Computed values

Calculations on the neutral indium vacancy (V_In) in GdInN2 (R-3m) (28-atom simulation cell) with PBE yield a net spin moment of the cell of 46 μB and a largest spin moment on one atom of 6.743 μB.
With PBE+D3(BJ), we obtain for neutral interstitial gallium (Ga_i) in ordered Ga0.75Al0.25P (Pmm2) (32-atom simulation cell) (remark: doubtful) a net spin moment of the cell of 0.000 μB and a largest spin moment on one atom of 0.000 μB.
Calculations on the neutral silicon vacancy (V_Si) (site 2 of 2) in Ge2Si (P3m1) (24-atom simulation cell) with r²SCAN (remark: doubtful) yield a net spin moment of the cell of 0.110 μB and a largest spin moment on one atom of 0.019 μB.
Calculations on a neutral Br vacancy in KSn2AsBr2 (P-6m2) (24-atom cell) with HSE06 (remark: doubtful) yield a net spin moment of the cell of 0.500 μB and a largest spin moment on one atom of 0.067 μB.